Formula & Symmetry & Case & Method & Remark & Result \\
\hline
ZrPdGe & Pnma & substitutional Ti on the Zr site (Ti_Zr), Ti doping level: 25% & AM05 & - & calculated energy of the lowest unoccupied state relative to the highest occupied state 0.000 eV \\
zinc-blende Si0.5Ge0.5 & - & substitutional Au on the Si site (Au_Si), Au doping level: 12.5% & HSE06 & - & calculated energy of the lowest unoccupied state relative to the highest occupied state 0.000 eV \\
orthorhombic perovskite ZnGeO3 & - & substitutional Ag on the Zn site (Ag_Zn), site fraction 1/8 & GW (G₀W₀@r2SCAN) & - & calculated energy of the lowest unoccupied state relative to the highest occupied state 2.139 eV \\
AlB4N5 & I-4 & neutral vacancy on the N sublattice (V_N) (3-fold site), calculated in a cell of 30 atoms & DD-RSH-CAM & - & calculated energy of the lowest unoccupied state relative to the highest occupied state 2.381 eV; net μ_spin per cell 1 μ_B; highest spin magnetic moment among all atomic sites 0.236 μ_B \\
MgCd5Se4Te2 & P3m1 & substitutional Cl on the Se site (Cl_Se) (site 3 of 4), site fraction 1/12 & OFR2 & - & calculated energy of the lowest unoccupied state relative to the highest occupied state 0.000 eV \\
ordered Cd0.5Hg0.5Te & P3m1 & substitutional In on the Cd site (In_Cd) (site 3 of 3), site fraction 1/9 & vdW-DF2 & - & calculated energy of the lowest unoccupied state relative to the highest occupied state 0.000 eV \\
chalcopyrite CuInTe2 & - & - & PBEsol & - & calculated energy of the lowest unoccupied state relative to the highest occupied state 0.036 eV \\
TiPt2S5Se & P3m1 & Sb substituting for Se, 1 in 4 & HSE06+D3(BJ) & - & calculated energy of the lowest unoccupied state relative to the highest occupied state 0.000 eV \\
ReSTe & F-43m & substitutional W on the Re site (W_Re), site fraction 1/16 & LDA & - & calculated energy of the lowest unoccupied state relative to the highest occupied state 0.000 eV \\
In6NAs5 & Cm & - & HISS & - & calculated energy of the lowest unoccupied state relative to the highest occupied state 0.178 eV \\
SnSi6 & C2/m & neutral Si interstitial, 42-atom cell & PBEsol & - & calculated energy of the lowest unoccupied state relative to the highest occupied state 0.000 eV \\
CoAsO4 & Pnc2 & Ge substituting for As, 1 in 4 & HSE06 & - & calculated energy of the lowest unoccupied state relative to the highest occupied state 1.523 eV; net μ_spin per cell 1 μ_B; highest spin magnetic moment among all atomic sites 0.787 μ_B \\
Si7Ge3Sn4 & P1 & - & HSE06 & - & calculated energy of the lowest unoccupied state relative to the highest occupied state 0.067 eV \\
InGa4NAs4 & Cm & neutral vacancy on the Ga sublattice (V_Ga) (site 3 of 4), calculated in a cell of 30 atoms & GAM & doubtful: the moment doesn't fit the electron count, so bands are partly filled on this k-mesh & calculated energy of the lowest unoccupied state relative to the highest occupied state 0.000 eV \\
rhombohedral ScCuO2 & - & substitutional Ta on the Cu site (Ta_Cu), site fraction 1/7 & PBEsol & - & calculated energy of the lowest unoccupied state relative to the highest occupied state 0.249 eV \\
chalcopyrite ZnSiAs2 & - & substitutional Ge on the Zn site (Ge_Zn), Ge doping level: 25% & HSE06 & - & calculated energy of the lowest unoccupied state relative to the highest occupied state 0.000 eV \\
CsClF2 & C2/m & substitutional S on the Cl site (S_Cl), site fraction 1/8 & LC-ωPBE & - & calculated energy of the lowest unoccupied state relative to the highest occupied state 8.159 eV; net μ_spin per cell 1 μ_B; highest spin magnetic moment among all atomic sites 0.395 μ_B \\
H2NiC2N4 & Pnnm & substitutional Ga on the Ni site (Ga_Ni), site fraction 1/4 & HSE06 & - & calculated energy of the lowest unoccupied state relative to the highest occupied state 1.069 eV; net μ_spin per cell 5 μ_B; highest spin magnetic moment among all atomic sites 1.703 μ_B \\
Ba4GeBr4 & C2/m & neutral Ge on the Br site (Ge_Br) (5-fold site), calculated in a cell of 27 atoms & r2SCAN & doubtful: the moment doesn't fit the electron count, so bands are partly filled on this k-mesh & calculated energy of the lowest unoccupied state relative to the highest occupied state 0.000 eV \\
CdHg5Te6 & P3m1 & neutral vacancy on the Te sublattice (V_Te) (site 4 of 6), calculated in a cell of 36 atoms & HSE06 & - & calculated energy of the lowest unoccupied state relative to the highest occupied state 0.079 eV \\
Bi3TeS2 & P-3m1 & P substituting for S (6-fold site), 1 in 12 & rVV10 & - & calculated energy of the lowest unoccupied state relative to the highest occupied state 0.000 eV \\
scheelite-type CaSeO4 & - & neutral vacancy on the Se sublattice (V_Se), calculated in a cell of 24 atoms & HSE06@PBE & - & calculated energy of the lowest unoccupied state relative to the highest occupied state 2.475 eV; net μ_spin per cell 2 μ_B; highest spin magnetic moment among all atomic sites 0.347 μ_B \\
Sr2HgPBi & P21/m & - & HSE06 & - & calculated energy of the lowest unoccupied state relative to the highest occupied state 0.192 eV \\
KCu2BiCl6 & P-1 & neutral Cu vacancy, 30-atom cell & DSH & - & calculated energy of the lowest unoccupied state relative to the highest occupied state 4.114 eV; net μ_spin per cell 1 μ_B; highest spin magnetic moment among all atomic sites 0.902 μ_B \\